- Ge_Hf near the a-HfO2/a-SiO2 interface, 7-coordinated site (all O) in amorphous HfO2, 0.1 Å away from interface 2: TASK (remark: one site in one model; the glass itself may hold the carrier; includes a wider rearrangement of the stack; involves a charge at which the stack's own anions bond to each other; the same calculation in HSE06 missed its lab check) thermodynamic charge-state transition energy (+2/0) measured from the valence band top of amorphous HfO2 0.05 eV
- interstitial O near the interface of amorphous HfO2 on amorphous Al2O3, 3.1 Å into the amorphous HfO2 from interface 1, bonded to 2 Hf + 1 O at charge +2, bonded to 3 Hf at charge -2: HSE (remark: one site in one model; a metastable level; the glass itself may hold the carrier; not converged with the cell's size; this method missed its lab check) thermodynamic charge-state transition energy (+2/+1) measured from the valence band top of amorphous HfO2 0.95 eV, thermodynamic transition level (+2/+1), energy below the conduction band minimum of amorphous HfO2 4.61 eV, thermodynamic charge-state transition energy (+2/+1) measured from the valence band top of amorphous Al2O3 1.11 eV, thermodynamic transition level (+2/+1), energy below the conduction band minimum of amorphous Al2O3 4.32 eV